r2SCAN run on Ge_2O≡Ge• dangling bond with added SH, near the Al₂O₃/Ge(001) interface, depth 0.8 Å in the Ge, upper (001) face against Al₂O₃, interface 1 (remark: one site in one model; the site was built around H, so may be tight; a lower structure may be missing; not checked against measurements) finished: binding energy (positive if bound) relative to a free SH radical, charge 0 before and after = 2.56 eV, binding energy (bound if positive) w.r.t. the free SH radical, p-type limit with EF at the VBM of Ge = 2.47 eV, binding energy (positive if bound) relative to a free SH radical, Fermi level at mid-gap of Ge = 2.34 eV, Eb (>0 bound, free SH radical reference) with EF at the CBM of Ge = 2.20 eV